Calculated properties

r2SCAN meta-GGA gives an O atom (bonded to 1 In and 2 Ga; 3.81 Å from the defect) at an O vacancy holding two H (charge 0; as one H on metal and a hydroxyl; the missing O was bonded to 3 In; nearest metals In at 2.0 Å, In at 2.1 Å, In at 2.3 Å, Zn at 3.0 Å and Zn at 3.2 Å) in amorphous InGaZnO4 (remark: not checked against measurements; a learned potential made the glass; it may ionize in a larger cell; includes a lasting rearrangement of the glass; with the core hole its sign may differ) an O 1s XPS binding energy shift (initial-state approximation) referenced to the mean of all O sites in the defect-free film of 0.28 eV and a ΔEB(O 1s, initial state) with respect to the same site in the defect-free cell of -0.04 eV.